DFT results

| Formula | System | Theory | Mean nearest-neighbour distance [Å] | Height difference Δz between the highest and lowest atoms [Å] | First-neighbor distance from a substitutional site to the film's host atoms [Å] |
|---|---|---|---|---|---|
| CoPtNi intermetallic | (001)-oriented slab, t_film ≈ 13 Å, surface ∥ parent {0001}_hex, Al replacing the outermost Pt | DFT-PBE | 2.528 | 10.57 | 2.574 |